Simulation summary

At the r²SCAN+D3(BJ) level, C<sub>3</sub>H<sub>9</sub>ISn (P2<sub>1</sub>/m) (P = 1.5 GPa) (remark: doubtful) shows a largest I–ligand distance in the first coordination shell of 3.219 Å and a relative volume variation of -14.25 %.

At the r²SCAN+D3(BJ) level, ordered ZrI<sub>2</sub>Br<sub>0.5</sub>Cl<sub>0.5</sub> (Pm) (P = 1.5 GPa) shows a largest I–ligand distance in the first coordination shell of 2.918 Å and a relative volume variation of -8.891 %.

According to HSE, Rb<sub>2</sub>MgIBr<sub>3</sub> (Immm) (P = 3 GPa) has a largest I–ligand distance in the first coordination shell of 2.745 Å and a relative volume variation of -12.63 %.

According to r²SCAN, AuTlI<sub>4</sub> (C2/m) (P = 1 GPa) has a largest I–ligand distance in the first coordination shell of 2.652 Å and a relative volume variation of -7.471 %.

According to r²SCAN, HMnOI (Pmc21) (-3% biaxial strain in the (010) plane) has a largest I–ligand distance in the first coordination shell of 3.042 Å and a perpendicular strain ε<sub>⊥</sub> along the (010) normal of 2.178 %.

At the HSE06+D3 level, C<sub>3</sub>H<sub>4</sub>I<sub>2</sub>O<sub>2</sub> (P2<sub>1</sub>/c) (P = 1 GPa) shows a largest I–ligand distance in the first coordination shell of 2.137 Å and a relative volume variation of -9.357 %.

At the HSE06+D3 level, CI<sub>2</sub>Se<sub>4</sub> (Pna2<sub>1</sub>) shows a largest I–ligand distance in the first coordination shell of 2.833 Å.

At the r²SCAN+D3(BJ) level, C2I4O2Pt2 (C2/c) (at 2 GPa) shows a largest I–ligand distance in the first coordination shell of 2.647 Å and a relative volume variation of -12.72 %.